Within vdW-DF-cx, Ga substituting for Cd (site 3 of 8) in Cd4SSe3 [P3m1] (1 in 24) (remark: doubtful: it includes the strain energy of another functional's geometry) is found to have an energy of substitution of 0.7 eV.
Substitutional silver on the platinum site (AgPt) (site 2 of 2) in Ni3Ti-type TiPt3 (1 in 24) was studied in PBEsol, where its N(E) within ~0.4 eV of EF equals 0.589 states/eV per atom.
A neutral Sn vacancy in SnSi6 [C2/m] (42-atom cell, Sn-rich) was studied in MACE-MPA-0 (machine-learned potential), where its E_f equals 1.5 eV.
monoclinic TiMo3W2PtAl [Pm] was studied in r2SCAN, where its average volume per atom equals 15 Å^3/atom.
Within vdW-DF, a (001)-cut slab of CsHg2GaSe4 (about 9 Å thick (on the ordered crystal's own axes), with Cd for the outermost Hg) is found to have an IP of 5.4 eV.
A two-dimensional crystal of rhombohedral InVCGe [R3m] (1 layer) was studied in rev-vdW-DF2, where its formation energy equals 0.4 eV per atom.
Within HISS, the (111) cubic K2Pt surface [Fm-3m] (8.6 Å film) is found to have an IP of 3.5 eV.
the (100) tetragonal FeRhNi2 surface [I4/mmm] (7.1 Å film) was studied in HSE06, where its computed E_gap equals 0.0 eV.
Within HSE06, the (110) orthorhombic ordered Hf0.5Ti0.5Te2 surface [Imma] (8.3 Å film) (remark: doubtful: it includes the strain energy of another functional's geometry) is found to have a surface energy of 0.3 J m-2.
the (010) orthorhombic ordered Rb0.5K0.5PtO2 surface [Amm2] (11.8 Å film) was studied in LDA (remark: doubtful: it includes the strain energy of another functional's geometry), where its surface energy equals 0.3 J m-2.
Within r2SCAN, the (100) orthorhombic ordered Cd0.2Hg0.8Se0.6Te0.4 surface [Imm2] (4.5 Å film) is found to have a mean NN distance of 2.633 Å, a slab thickness d between the centres of the outermost atoms of 3.377 Å and a shortest interatomic contact of 2.575 Å.
The (10-10) surface of Zr3Ir2PdAl3 [P-62m] (18.5 Å film) was studied in PBEsol, where its surface energy equals 2.3 J m-2.